r2SCAN meta-GGA predicts that Ti4IrS8 [C2/m] has an unscreened Drude plasma energy of 2.22 eV, a smallest principal Drude plasma energy ħω_p of 1.83 eV, a lowest plasmon frequency of 7.96 eV, a fraction of incident sunlight absorbed by an opaque specimen of 59 %, a T_vis of a 10 nm film of 42 % and a hyperbolic window width of 0.00 eV. r2SCAN meta-GGA gives YZr5 [Cm, no. 8] an unscreened Drude plasma energy of 3.03 eV, a smallest principal Drude plasma energy ħω_p of 2.76 eV, a lowest plasmon frequency of 9.33 eV, a localized surface plasmon resonance quality factor −ε_1/ε_2 at 633 nm of 0.11, a fraction of incident sunlight absorbed by an opaque specimen of 38 % and a T_vis of a 10 nm film of 17 %.